First-principles data

Within EAM (force field), Pd₂Ag (I4/mmm) is found to have a shear modulus (VRH average) of 41.00 GPa, a VRH Young's modulus of 112.9 GPa, a stiffness matrix element C11 of 236.3 GPa, a stiffness matrix element C12 of 101.9 GPa, a stiffness matrix element C13 of 133.8 GPa and a stiffness matrix element C33 of 173.2 GPa.
Ga₂Al₄AsSb₅ (P3m1) was studied in DFT-PBEsol, where its shear modulus (VRH average) equals 30.95 GPa, its VRH Young's modulus equals 78.31 GPa, its stiffness matrix element C11 equals 102.2 GPa, its stiffness matrix element C12 equals 35.15 GPa and its stiffness matrix element C13 equals 29.34 GPa.
Within PET-OMat-S (machine-learned potential), ScRh₄Al₃ (Pmmm) is found to have a shear modulus (VRH average) of 82.97 GPa, a VRH Young's modulus of 214.9 GPa, a Hill-averaged Poisson ratio of 0.295, a longitudinal wave velocity of the polycrystalline aggregate of 6.047 km s⁻¹, a shear sound speed (polycrystalline) of 3.260 km s⁻¹ and a Debye temperature from elastic constants of 446.5 K.
Be3HgS4 (P-43m) was studied in PET-OMAD-S (machine-learned potential), where its shear modulus (VRH average) equals 41.24 GPa, its VRH Young's modulus equals 106.6 GPa, its stiffness matrix element C11 equals 126.3 GPa, its stiffness matrix element C12 equals 65.16 GPa, its stiffness matrix element C44 equals 50.42 GPa and its Hill-averaged Poisson ratio equals 0.292.
Within MACE-MPA-0 (machine-learned potential), Ta₃Mn₈Hg (P3m1) is found to have a shear modulus (VRH average) of 67.55 GPa, a VRH Young's modulus of 181.6 GPa, a stiffness matrix element C11 of 289.7 GPa, a stiffness matrix element C12 of 154.2 GPa, a stiffness matrix element C13 of 140.4 GPa and a stiffness matrix element C33 of 295.1 GPa.
MnPt₂Cd (P4/mmm) was studied in PET-OMat-S (machine-learned potential), where its shear modulus (VRH average) equals 52.68 GPa, its VRH Young's modulus equals 141.2 GPa, its maximum phonon frequency at Γ (simulation cell) equals 240.9 1/cm, its Hill-averaged Poisson ratio equals 0.340, its longitudinal wave velocity of the polycrystalline aggregate equals 3.908 km s⁻¹ and its shear sound speed (polycrystalline) equals 1.923 km s⁻¹.
InNiGaF₆ (P312) was studied in DFT-r2SCAN, where its shear modulus (VRH average) equals 14.81 GPa, its VRH Young's modulus equals 39.91 GPa, its largest local spin magnetic moment μ_spin equals 1.754 μB, its Hill-averaged Poisson ratio equals 0.347, its longitudinal wave velocity of the polycrystalline aggregate equals 3.877 km s⁻¹ and its shear sound speed (polycrystalline) equals 1.876 km s⁻¹.
Within PET-OMAD-S (machine-learned potential), Zr₆PtSn (Pm3̄) is found to have a shear modulus (VRH average) of 45.43 GPa, a VRH Young's modulus of 120.3 GPa, a stiffness matrix element C11 of 206.6 GPa, a stiffness matrix element C12 of 68.12 GPa, a stiffness matrix element C44 of 34.05 GPa and a Hill-averaged Poisson ratio of 0.325.